Computed values

Within DFT-r2SCAN, tetragonal MnPd4Ag3 in I4/mmm, no. 139 is found to have a mean Bader basin volume (Mn) of 11.3 Å³, a mean Bader basin volume (Pd) of 16.9 Å³ and a mean Bader basin volume (Ag) of 15.8 Å³.
Within DFT-r2SCAN, rhombohedral Sc2GeBr2 in R-3m, no. 166 is found to have a r2SCAN gap without the coupling of 0.10 eV.
Within DFT-r2SCAN, Tb2Rh3Sn5 in Cmc21 is found to have a nearest neighbours (Rh–Sn) of 2.61 Å, a nearest neighbours (Tb–Rh) of 2.83 Å and a nearest neighbours (Tb–Sn) of 3.14 Å.
trigonal LiPt2CdGa2 in P-3m1, no. 164 was studied in DFT-r2SCAN, where its formation energy equals -0.6 eV per atom.